Simulation summary

## lanthanum scandium oxide (LaScO3) (space group #74), at the lattice parameters of LaYO3
r²SCAN results
Debye temperature (elastic): 353.2 K